Simulation summary

Q: What does r²SCAN give for an O atom (bonded to 1 In, 1 Ga and 1 Zn; 3.88 Å from the defect) at an O vacancy holding one H (charge -1; as H on metal; the missing O was bonded to 2 In and 1 Zn; nearest metals In at 1.8 Å, In at 1.8 Å, Zn at 2.0 Å, Ga at 3.0 Å and Ga at 3.4 Å) in amorphous InGaZnO$_4$ cooled from the melt at 3 K/ps (remark: not checked against measurements; a learned potential made the glass; metals trap two of the electrons, and in HSE06 such forms are almost never as stable as charge +1; without the cell's charged background, about 0.2 eV higher per unit of positive charge; with the core hole its sign may differ)?
A: The O 1s XPS binding energy shift (initial-state approximation) referenced to the mean of all O sites in the defect-free film is 0.12 eV and the initial-state oxygen 1s core-electron binding energy minus that of the same atom without the defect is 0.22 eV.